First-principles data

With optPBE-vdW, we obtain for Cu₂Ni (space group No. 139) a DOS within ~0.2 eV of E_F of 0.689 states/eV per atom and an average Fermi velocity of 4.337 10⁵ m/s.

With r²SCAN, we obtain for BeCu₂SiS₃Se (space group No. 8) a volume of 17 Å3/atom.

With GGA-PBEsol, we obtain for NiTi₃ (space group No. 123) an enthalpy of formation of -0.2 eV per atom.

With r²SCAN, we obtain for Rh₂Sc₃ (space group No. 164) a volume of 19 Å3/atom.

Calculations on Al₂TiHf (space group No. 123) with SevenNet-0 (machine-learned potential) yield an elastic stiffness coefficient c44 of 59.58 GPa, a Poisson's ratio (Voigt–Reuss–Hill average) of 0.373, a polycrystalline longitudinal elastic wave velocity v_l of 4.857 km/s, an aggregate shear-wave velocity V_S of 2.187 km/s and a θ_D from the mean sound velocity of 282.4 K.

With HSE06+D3, we obtain for 1T-PtS₂ (ε_biax = +3% in the (101̄0) plane, all other strains zero) a mean nearest-neighbour (NN) spacing of 2.373 Å, a d_min(S–first shell) of 2.373 Å and a longest S bond length in the first coordination shell of 2.391 Å.

With GGA-PBEsol, we obtain for GaHg₂AgTe₄ (space group No. 121) a polycrystalline shear modulus in the Voigt-Reuss-Hill approximation of 15.73 GPa, a VRH Young's modulus of 42.29 GPa, an elastic stiffness coefficient c11 of 58.39 GPa, an elastic stiffness coefficient c12 of 38.84 GPa, an elastic stiffness coefficient c13 of 39.09 GPa and an elastic stiffness coefficient c33 of 56.75 GPa.

With optB88-vdW, we obtain for RhCuS₂ (space group No. 166) a theoretical band gap of 0.7 eV.

Calculations on GaTi₃ (space group No. 63) (same cell size and shape as Ti₃Si) with r²SCAN (remark: doubtful: the average over energy may be far from the value at the Fermi level itself, and can even change the other way) yield a DOS within ~0.2 eV of E_F of 0.765 states/eV per atom.

Calculations on Ti3AlC (space group Pm-3m) with PET-OMat-S (machine-learned potential) (remark: without LO-TO splitting) yield a top zone-centre optical mode of 698 cm⁻¹.

Calculations on HgCd₃Se₂Te₂ (space group No. 156) with HSE12 yield a m_e* of 0.09 m_0.

Calculations on LiNi2P2 (space group I4/mmm) (+4.5% biaxial strain in the (001) plane) with PET-OMat-S (machine-learned potential) yield an E_strain of 30.79 meV/atom and an average in-plane normal stress (+ tensile, − compressive) of 7.972 GPa.